Computed values

* Au2SeS (Cm), at 300 K: r²SCAN+rVV10 cubic forces at classical thermal displacements percent of harmonic 18, four phonon percent of heat carrying phonons scattering 13, tunnelling percent of conductivity 0.00
* RbZrS2F (P2_1/m, monoclinic), at 300 kelvin: r²SCAN+rVV10 frequency below which heat is carried (50%) 49 cm-1, frequency below which heat is carried (90%) 226 cm-1